First-principles data

gaseous LaH(NMe2)2⁺ (doublet, cation of: bis(dimethylamido)hydridolanthanum) was studied in ωB97X-D3(BJ), where its zero-point vibrational energy (ZPVE) equals 4.534 eV. Chromium in an interstitial position in cubic Mg3CdTe4 (space group No. 215) (alloy with an ordered atomic arrangement) was studied in DD-RSH-CAM (remark: a lower state may be missing; a further charge may be stable; this method missed its lab check), where its highest thermodynamically stable charge state equals 2 e and its minimum stable charge state equals 0.00 e. polar orthorhombic (Pca21) ZrO2 with Ho on 6.25% of the cation sites and compensating vacancies on 1.56% of the O sites (stress-free, one quasi-random Zr30Ho2O63 cell, single domain, axis 1 the long one and 3 along the polarization as counted from fluorite) was studied in GGA-PBEsol (remark: not checked against measurements), where its e33 equals -1.40 C/m², its e31 equals -1.15 C/m², its e32 equals -1.66 C/m², its e15 equals -0.18 C/m² and its e24 equals 0.76 C/m². A C atom (bonded to 3 H and N; one of 6 alike) of intact adsorbed SiH(NMe2)3 on bare monoclinic ZrO2(-111) (coverage 0.75 per nm²) was studied in PBEsol ΔSCF on r²SCAN+rVV10 geometries (remark: not checked against measurements), where its C 1s core-level shift relative to C bonded to 3 H and N in gas-phase SiH(NMe2)3 equals -0.59 eV. Within PBE0-D3(BJ)/SMD//B3LYP-D4, the aqueous reaction of water with the Y2O3 model cluster YCl2(H2O)-OY(OH)2(H2O) that breaks the Y–O bond (3 extra explicit H2O, pure water, hydrolysis reaction) (remark: this method missed its lab check; includes the metal's uptake of water; the metal may hold too few waters; forms with a further bridge, which can be much lower, were left out) is found to have a relative Gibbs energy of the pre-reactive complex (25 °C, separated reactants as zero) of -83.8 kJ/mol. Within r²SCAN+rVV10, a surface Mo atom (bonded to H and 10 Mo; level with the adsorbate-free surface's top heavy atom) beside reacted Hf(MeCp)2Me(OMe) (rearranged) on pristine molybdenum (110) substrate (adsorbate coverage of 0.65 per nm²) (remark: other products may be lower) is found to have a length of the Mo–H bond of 1.95 angstrom, a Mo-Mo bond length (min) of 2.64 angstrom and a longest Mo–Mo bond of 3.23 angstrom. the reaction of HCl with HfF3(NH2) in water to give NH3 and HfF3Cl (solutes in molecular (undissociated) form, 1 M in pure water, implicit solvation only) was studied in ωB97M-V/C-PCM//B3LYP-D4 (remark: checked against only a few measurements), where its ΔG_rxn at 25 °C equals -82.4 kJ/mol. Within r²SCAN, a pair made of cadmium substituting for gallium and the gallium vacancy in GaN (total magnetization (μB): 2 for q = +2, 1 for q = +1) (remark: the same atoms are lower as another defect; one charge would lose its carrier to a band; this method missed its lab check) is found to have a (+1/+2) CTL above the VBM of -0.03 eV and a (+1/+2) CTL below the CBM of 2.39 eV. Nitrogen substituting for selenium in 2H-WSe2 (2H polytype, at the measured lattice, charge 0, C3v symmetry, local vibrational mode: the 3rd highest of 3, mostly of atoms other than the defect's N, in a phonon gap) was studied in r²SCAN (remark: its lab check passed, but had no case like this), where its harm. freq. equals 162 1/cm. Within TASK on r²SCAN geometries, α-Ga2O3 (R-3c) with Ge on 3.12% of the Ga sites (1.3×10²¹ cm⁻³) (periodic array of neutral dopants, at the undoped r2SCAN lattice, no spin-orbit coupling) (remark: the same calculation in HSE06 missed its lab check) is found to have a Drude effective mass in the c direction of the dopant-free host with the same number of electrons in rigid bands of 0.465 m_0 and an optical effective mass for E ⊥ c (pure host, rigid bands, equal electron count) of 0.438 m_0. Within r²SCAN, Hg substituting for Zn at a c-type threading screw dislocation (TSD) in hexagonal ZnO (space group No. 186) (b = [0001], line direction [0001], lowest-energy core found, one defect every 10.4 Å along the line) (remark: this method missed its lab check in Si) is found to have a defect–dislocation binding energy for q = 0, positive for attraction of 1.27 eV. the gas-phase ligand exchange Ni(Me-amd)2 + SiH2Cl2 → Ni(Me-amd)Cl + SiH2ClN(C(CH3)(NCH3))(CH3) (Me-amd: N,N'-dimethylacetamidinate) was studied in ωB97M-V//ωB97X-D3(BJ) (remark: not checked against measurements), where its ΔH_r(T = 298 K) equals -13.2 kJ/mol, its ΔG_rxn (100 °C, 1 bar) equals -27.6 kJ/mol, its ΔG_rxn (200 °C, 1 bar) equals -31.9 kJ/mol, its ΔG_rxn (300 °C, 1 bar) equals -36.3 kJ/mol and its ΔG_rxn (400 °C, 1 bar) equals -40.7 kJ/mol. Within GGA-PBEsol, cubic PtAl2 (space group No. 225) (fluorite structure, strained along the (100) plane normal with transverse dimensions clamped) (remark: past the first instability in r2SCAN) is found to have a true stress in tension at 27% strain of 27.1 GPa, a true stress in tension at 30% strain of 28.4 GPa, a true stress in tension at 33% strain of 29.5 GPa, a true stress in tension at 36% strain of 30.4 GPa, a true stress in tension at 39% strain of 30.9 GPa and a true stress in tension at 42% strain of 31.3 GPa. Within rev-vdW-DF2, RhH(PF3)4 on H/Rh(111) at an H precoverage of 7.6 atoms/nm² (lateral cell area: 1.57 nm²) (remark: this method missed its lab check on clean surfaces) is found to have an adsorption energy, with more negative values meaning stronger binding of -1.49 eV. Nickel substituting for silicon in 4H-SiC (space group No. 186) (4H polytype, hexagonal silicon site, q = -2, 2 unpaired spins, without phonon-carrier scattering, defect density 1e20 cm⁻³, orientation-averaged) was studied in HSE06 (partly with r²SCAN force constants) + T-matrix and Boltzmann transport (remark: the same calculation in r2SCAN missed its lab check on dopants that give free carriers; the defect's scattering is probably a little low; leaves out scattering by the defect's spin or reorientation; from a small supercell, whose images affect the defect strongly), where its phonon thermal conductivity at 200 K equals 298 W m⁻¹ K⁻¹, its phonon thermal conductivity at 400 K equals 134 W m⁻¹ K⁻¹ and its phonon thermal conductivity at 600 K equals 92.2 W m⁻¹ K⁻¹. the product complex of the gas-phase ligand exchange HfF4 + SiCl(CH3)3 → HfClF3 + SiF(CH3)3 (singlet) was studied in ωB97X-D3(BJ), where its entropy with respect to the infinitely separated reactants (298 K, 1 bar) equals -141.2 J/(mol K) and its sum of Hirshfeld atomic charges Σq over the fragment from reactant 1 equals -0.11 e.